DFT results

| Formula | System | Theory | Remark | Result |
|---|---|---|---|---|
| hydroxylated monoclinic HfO2(001), with 7.6 bridging OH per nm² | band of the O-H stretch of weakly hydrogen-bonded OH bonded to two Hf (the lower in wavenumber of 2 such; one mode per cell) at the reacting site after the step O-H* + (O)2HfCl2* → (O)3HfCl* + HCl (earlier: HfCl4 binds at O-H and loses Cl as HCl, then the grafted group loses Cl as HCl to another O-H; one surface proton had also moved), 1.1 nm² cell | r²SCAN+rVV10 | the product may have lower forms | mean length of the stretching bonds 0.971 Å; Cartesian force constant between the bond's two atoms (along the bond) 45.4 eV/Å²; hydrogen-bond length from H to O 2.36 Å |
| low-cristobalite SiO$_2$(101) (single-silanol coverage: 4.9 nm⁻²) | band of the Si-O stretch of OH bonded to Si (mixed with the bend of OH bonded to Si; motion of the slab's own bonds; 6 modes per cell) at the reacting site after the step Hf-O-H* + TiCl4 → Hf-O-TiCl3* + HCl (earlier: HfCl4 binds at O-H and loses Cl as HCl, then H2O replaces the grafted group's Cl with OH, releasing HCl (three times)), 1.6 nm² cell | GGA-PBEsol | the product may have lower forms | mean length of the stretching bonds 1.625 Å |
| β-Si3N4(0001) with 6.0 NH2 and 6.0 NH per nm² | band of the Si-N stretch of NH2 bonded to Si (the higher in wavenumber of 2 such; 2 modes per cell) at the reacting site after the step N-H* + Hf(NMe2)4 → N-Hf(NMe2)3* + HNMe2, 1.5 nm² cell | GGA-PBEsol | the product may have lower forms | mean length of the stretching bonds 1.721 Å |
| bare (110)-oriented Mo | band of the B-F stretch of F bonded to B (one mode per cell) at the reacting site before the step F* + BF2* → BF3 (earlier: BF3 dissociates at its bond to F), 1.1 nm² cell | rev-vdW-DF2 | - | mean length of the stretching bonds 1.336 Å |